DFT results

When Sc2 Zn2 Zr1 in I4/mmm is calculated with SevenNet-l3i5 (machine-learned potential) (remark: without LO-TO splitting), the highest optical phonon frequency at Γ is 171 cm-1.
We ran DFT-HSE06 on SrMoF6 in P312 (-0.8% biaxial strain in the (11-20) plane) (remark: without LO-TO splitting) and found that its highest optical phonon frequency at Γ is 624 cm-1.
We ran DFT-HSE06 on Al1 Pd2 Pt1 in P4/mmm (remark: without LO-TO splitting) and found that its highest optical phonon frequency at Γ is 336 cm-1.
We ran SevenNet-l3i5 (machine-learned potential) on Al1 As1 In4 N4 in Imm2 (remark: without LO-TO splitting) and found that its highest optical phonon frequency at Γ is 570 cm-1.